{"formula": "W-O bond breaking by HF2⁻(aq) in WO3 modeled as a WO2(OH)-OWO2OH cluster", "case": "2 further explicit waters, etchant at 1 mol/L, a path on which the metal first binds the new group", "xc": "LC-ωPBE-D3(BJ)/SMD//B3LYP-D4", "remark": "this method missed its lab check; rough, as its top isn't a saddle; the metal has fewer neighbors than in many solids, so may react far more easily than its film; the metal may hold too few waters; ωB97M-V's barriers on metals are below measured ones; forms with a further bridge, which can be much lower, were left out", "Gibbs energy barrier at 25 °C (largest rise from the reactants or any minimum reached first) [kJ/mol]": 36.9, "log10 of the Eyring rate per bond in s⁻¹ (25 °C, 1 mol/L of etchant)": 6.3}
{"formula": "the aqueous cleavage of the Si-O bond of Si(OH)2-O in the ring Si(OH)2O(SiH2O)3 (a cluster model of SiO2) by HF2⁻ with NH4⁺", "case": "3 further explicit waters, etchant at 1 mol/L, its parts already together, associative path", "xc": "ωB97M-V/C-PCM//B3LYP-D4", "remark": "this method missed its lab check", "Gibbs energy barrier at 25 °C (largest rise from the reactants or any minimum reached first) [kJ/mol]": 44.9, "log10 of the Eyring rate per bond in s⁻¹ (25 °C, 1 mol/L of preassociated etchant)": 4.9}
{"formula": "Si(OH)2F-CH3 + H2SO5 reaction in water (Si–C bond oxidation, low-k OSG cluster model)", "case": "3 further explicit waters, etchant at 1 mol/L, its parts already together, an alternative to the lowest path found, multistep oxidation", "xc": "ωB97M-V/C-PCM//B3LYP-D4", "remark": "this method missed its lab check; probably too high, as this functional overestimates saddles with a long O-O bond", "Gibbs energy barrier at 25 °C (largest rise from the reactants or any minimum reached first) [kJ/mol]": 153.8}
{"formula": "breaking of the silicon–silicon bond in Si(OH)3-Si(SiH3)(GeH3)2 (a molecular model of SiGe) by the OH⁻ ion in water", "case": "3 further explicit waters, etchant at 1 mol/L, associative path", "xc": "ωB97M-V/SMD//B3LYP-D4", "remark": "this method missed its lab check", "Gibbs energy barrier at 25 °C (largest rise from the reactants or any minimum reached first) [kJ/mol]": 52.9, "log10 of the Eyring rate per bond in s⁻¹ (25 °C, 1 mol/L of etchant)": 3.5, "log10 of the second-order Eyring rate constant per bond in L mol⁻¹ s⁻¹ (25 °C, dilute limit)": 6.9}